Calculated properties

| Formula | Case | Theory | Isotropic HFCC for ¹³C [MHz] | ¹³C anisotropic hyperfine parameter b (A∥ = a + 2b) [MHz] | Local spin population from Voronoi analysis [electrons] |
|---|---|---|---|---|---|
| diamond (C) | defect pair of interstitial C and substitutional Al, charge 0, spin 1/2, about C1 symmetry, nucleus: C with 4 C at 1.33 to 1.48 Å, part of the defect, 1.33 Å from the atom with the most spin | DD-PBE0 on HSE06 geometries | -21.7 | -2.99 | 0.008 |
| 4H-SiC | Re at the Si position, 4H polytype, charge +1, spin 1, on the quasi-cubic site of Si, about C3v symmetry, nucleus: C with 4 Si at 1.87 to 1.89 Å, 4.38 Å from the atom with the most spin, mean of 6 alike | DD-PBE0 on HSE06 geometries | 1.33 | 0.38 | 0.005 |